Computed values

formula & space group & system & functional & result \\
\hline
lime (CaO) & - & S substitutional on O ($\mathrm{S_{O}}$) & r²SCAN with HSE06 band edges & donor level (+/0) above E$_{v}$ 0.53 eV; donor level (+/0) below E$_{c}$ 4.79 eV \\
rhombohedral Sc$_{6}$MoO$_{12}$ (10-11) surface & R-3, no. 148 & terminated by 2 O, with Sc beneath, from the bulk band edges & HSE & ionization energy 7.91 eV \\
Sr2MnWO6(001) surface & P2_1/c & O-terminated, with 2 Sr beneath, from the bulk band edges & HSE & ionization energy 3.78 eV \\
tetragonal Ag$_{2}$CdO$_{4}$ & I4$_{1}$/a, no. 88 & N substitutional on O ($\mathrm{N_{O}}$), in equilibrium with the host's decomposition products & r²SCAN with HSE06 band edges & formation energy (E$_{F}$ = E$_{g}$/2) 4.49 eV \\